Calculated properties

| compound | theory | result |
|---|---|---|
| tin in copper at 550 K | r2SCAN | segregation free energy at grain boundaries (ΔF_seg) -0.613 eV; solute segregation energy at the strongest trapping site -1.01 eV; volume increase per atom of solute in solid solution 10.6 Å3 |
| In0.6875Al0.3125Sb/In0.8125Al0.1875Sb interface (substrate: InSb(001)) | HSE06 with spin–orbit coupling | band offset CBM(In0.8125Al0.1875Sb) − CBM(In0.6875Al0.3125Sb) -0.123 eV; band offset VBM(In0.6875Al0.3125Sb) − VBM(In0.8125Al0.1875Sb) -0.0164 eV; calculated Eg(In0.6875Al0.3125Sb) 0.448 eV; calculated Eg(In0.8125Al0.1875Sb) 0.309 eV |
| ScAl3N4(010) [wurtzite (11-20)] covered by AgInS2(103) | r²SCAN+rVV10 | ideal work of separation (W_sep) 1.16 J/m²; shortest interfacial contact distance 1.71 Å; dipole-induced potential shift at the interface 2.13 eV |
| P-3m1 Ge2As2Te5(0001) on P2/c InTaO4(010) | r²SCAN+rVV10 | ideal work of separation (W_sep) 0.469 J/m²; shortest interfacial contact distance 2.92 Å; dipole-induced potential shift at the interface -0.709 eV |